Computed values

Calculations on interstitial O near the interface of SiO2 on the polar faces of 4H-SiC (0.6 Å into the amorphous SiO2 from interface 2, the C face, (000-1), of 4H-SiC against SiO2, bonded to 2 Si at charge 0, bonded to 2 Si at charge -2) with HSE06 (remark: one site in one model; its rebonding leaves an atom further out short of a bond; the defect moves or rebonds away from this site; this method missed its lab check) yield an isotropic C-13 hyperfine coupling of the atom with the most spin (charge state -1) of 102.5 MHz.